First-principles data

## crystalline Ta3Ni on amorphous ZrO2 with 2 O/nm² between them
r²SCAN with HSE06 band edges results
remark: a learned potential made the glass; doubtful
Φ_Bp: 4.135 eV

## β-Ga2O3 (100) with a VPd2 overlayer
r²SCAN with HSE06 band edges results
remark: this method failed its lab check
Φ_Bn: 0.50 eV
Φ_Bp: 3.68 eV

## SnO (001) grown on CuAlSe2 (110)
r²SCAN+rVV10 with HSE06 band edges results
valence band offset of SnO with respect to CuAlSe2: 0.63 eV
conduction band offset of SnO with respect to CuAlSe2: -1.44 eV

## ZnSe (110) on top of Sb2Se3 (100)
r²SCAN+rVV10 results
work of separation: 0.28 J/m2
shortest interatomic distance across the interface: 2.64 Å
interface dipole: 0.83 eV